hydrogen interstitial in a-In2O3 by HISS (remark: a learned potential made the glass; the activation energy is too high, to judge by measurements) -> std. dev. over samples of the long-range hopping barrier from the deepest site, charge +1 0.16 eV
a-In-Mg-O (In:Mg = 5:1) containing an H_i defect by HSE06 hybrid DFT (remark: a learned potential made the glass; the activation energy is too high, to judge by measurements on In-Ga-Zn oxides) -> std. dev. over samples of the long-range hopping barrier from the deepest site, charge +1 0.22 eV